[r²SCAN] Ga2Se3 (monolayer, structure type α-In2Se3), biaxial strain ε = -4%, uniform polarization switching, fixed cell (remark: not checked against measurements): switching barrier = 89.49 meV per 5-atom cell
[HSE06 on r2SCAN+rVV10 geometries] In2S3 (monolayer, structure type α-In2Se3), biaxial strain ε = -4%, uniform polarization switching, fixed cell (remark: not checked against measurements; not at this method's own saddle): switching barrier = 11.76 meV per 5-atom cell
[r2SCAN+rVV10] Ga2S3 (monolayer, structure type α-In2Se3), uniform polarization reversal at fixed lattice (remark: not checked against measurements): switching barrier = 92.32 meV per 5-atom cell